First-principles data

Calculations on VMoCo3Ni in C2 with WC yield an electronic density of states near the Fermi level (within about 0.4 eV) of 1.294 states/eV per atom, a spin polarization P close to the Fermi level of -25.14 % and a largest single-site spin moment (m_max) of 0.740 μ_B.